{"compound": "Ti6C5O", "space_group": "P4/mmm", "method": "GGA-PBEsol", "shear modulus [GPa]": 193, "modulus of elasticity [GPa]": 466}